rock salt zirconium nitride, C_N defect, x_C = 12.5% | DFT-r2SCAN | unit-cell edge length a 4.604 Å | doped-site bond distance d_avg, averaged over the 6 nearest neighbours 2.277 Å | relative change in volume per atom 1.103 %
GeSc2Se2Te2 (100) (#44), t_film = 8.6 Å | DFT-PBE | average nearest-neighbor distance 2.678 Å | film thickness (nucleus to nucleus) 6.978 Å | shortest interatomic distance 2.541 Å